DFT results

Within PBEsol+SOC, tetragonal IrNdSi3 in #107 is found to have a D(E) averaged from about 0.2 eV below to about 0.2 eV above E_F of 1.059 states/eV per atom, a largest single-site spin moment (m_max) of 2.946 μB and a maximum absolute site-resolved orbital moment m_orb of 2.020 μB.
Within DD-RSH-CAM, BaAlBSnO6 in R3 is found to have a calculated VBM–CBM gap of 7.05 eV.
Within MEAM (force field), trigonal PdCo5 in #164 (at 5 GPa) is found to have an average volume per atom of 11.6 Å³/atom.
NbZnCu4 in F-43m was studied in PBEsol, where its unscreened plasma energy averaged over polarisation directions equals 3.318 eV, its direction-averaged resistivity scaling figure of merit (ρ_0λ) equals 13.15 10⁻¹⁶ Ω m², its ν_H equals 0.337, its aggregate compressional wave velocity V_P equals 5.301 km/s, its isotropic aggregate V_S equals 2.631 km/s and its Debye temperature from elastic constants equals 375.5 K.